orthorhombic Pd2Pt5Y (space group Pbam), Au_Pd, substitution level 1/8
functional: r2SCAN meta-GGA
density of states within about 0.4 eV of the Fermi level: 0.944 states/eV per atom

monoclinic Sn2Te5 (space group C2/m)
functional: r2SCAN meta-GGA
shortest distance between two atoms: 2.837 Å

monoclinic B4CoNi2Pt (space group Pm)
functional: r2SCAN meta-GGA
volume: 8.6 Å³/atom

monoclinic Al16CuRhRu6 (space group C2/m)
functional: r2SCAN meta-GGA
density of states within about 0.4 eV of the Fermi level: 0.223 states/eV per atom
energy of mixing from Ru3CuAl8 and Ru3RhAl8 in the Immm structure: -4.752 meV/atom